Computed values

crystal; case; functional; remark; result
hcp Ru(0001) / Pnma Rh2Si(010) junction; stacking from bottom to top, 12:2 coincidence cell, strain ≤ 2.4%, close-packed rows rotated by 3° from one crystal to the next; RPBE; "the same calculation in r2SCAN missed its lab check; an idealized interface"; work of adhesion (between the lower Ru and the upper Rh2Si) 3.35 J/m²
amorphous In-Ga-Zn-O (In:Ga:Zn = 1:2:1); "In atom (with a share of the trapped electrons; neighbours O at 2.14, 2.20, 2.25, 2.26 and 2.27 Å; nearest metal Ga at 2.81 Å; 2.0 Å from the defect) at an O vacancy holding one H (charge -1; as H on metal; the missing O was bonded to 1 In, 2 Ga and 1 Zn; nearest metals Ga at 1.8 Å, In at 2.0 Å, In at 2.2 Å, Zn at 2.5 Å and In at 3.2 Å)"; LAK on r²SCAN geometries; "such values missed their lab check, which had only other elements; a learned potential made the glass; the structure isn't a minimum in HSE06; metals trap two of the electrons, and in HSE06 such forms are almost never as stable as charge +1; the sign means little, as η is near 1"; "quadrupole coupling C_Q of ¹¹⁵In 105 MHz; field-gradient asymmetry η 0.90"
amorphous InZnO_x (In/Zn = 1/3); Zn atom (bonded to 4 O at 1.95 to 2.02 Å) (the lower in coupling of 2 such), no defects, quench #2; LAK on r²SCAN geometries; "such values missed their lab check; a learned potential made the glass"; quadrupole coupling C_Q of ⁶⁷Zn -14.9 MHz
amorphous In-Ga-Zn-O (In:Ga:Zn = 1:3:6); "O atom (bonded to 1 Ga and 3 Zn; 2.73 Å from the defect) at an O vacancy (charge 0; the missing O was bonded to 1 Ga and 3 Zn; nearest metals Zn at 1.5 Å, Zn at 1.6 Å, Zn at 1.9 Å, Ga at 2.6 Å and Zn at 3.1 Å)"; HSE06 on r²SCAN geometries; "such values missed their lab check; a learned potential made the glass; includes a lasting rearrangement of the glass"; quadrupole coupling C_Q of ¹⁷O -3.41 MHz
NiSi₂ thermal ALD (Ni(Me-amd)2/purge/SiH₃Cl/purge) on the Si-terminated (111) surface of NiSi₂; doses: 10 Pa for 2 s then 100 Pa for 10 s, with 5 s purges, Me-amd: N,N'-dimethylacetamidinate; a mean-field microkinetic model on r²SCAN+rVV10//rev-vdW-DF2 (worse than guessing on published processes); "this model missed its lab check; growth from the precursor alone may be false; the precursor already loosens a ligand as it lands; the model has no sink for the precursor's carbon, so any that stays limits growth; saturation is unsure, as dense layers rebuild the surface; self-limited growth, off the film's composition, with solid C favoured; the amount may depend on the film's assumed reach"; "net Ni growth per cycle (400 °C) 11 atoms/nm²; net Si growth per cycle (400 °C) 6.8 atoms/nm²"
Si–C bond hydrolysis of the low-k SiCOH model cluster Si(OH)F₂-CH₃ in liquid water; microsolvated by 3 additional waters, in pure water, associative channel, not the lowest located; ωB97M-V/SMD//B3LYP-D4; this method missed its lab check; Gibbs energy barrier at 25 °C (largest rise from the reactants or any minimum reached first) 166.1 kJ/mol
the sixth transition state in the aqueous cleavage of the Si-O bond of SiF3-OAs(OH)2 (a cluster model of arsenic-doped oxide) by HF2⁻; "3 further explicit waters, etchant at 1 mol/L, associative path; at this point: Si-O breaks"; ωB97M-V/SMD//B3LYP-D4; -; "Si-O Wiberg bond order (bond to the leaving group) 0.04; intrinsic atomic orbital charge on the central Si 2.08 e; intrinsic atomic orbital charge on the leaving O -0.82 e"
amorphous gallium zinc oxide (2:1 Ga:Zn) with one O replaced by N; charge -1, as a nitride ion, with N bonded to Ga at 1.92 Å, Ga at 1.95 Å, Ga at 1.97 Å, Ga at 1.97 Å; DFT (r2SCAN); a learned potential made the glass; "highest harmonic wavenumber of the defect's atoms, with the host held 684 cm-1; Bader charge of that N -1.64 e"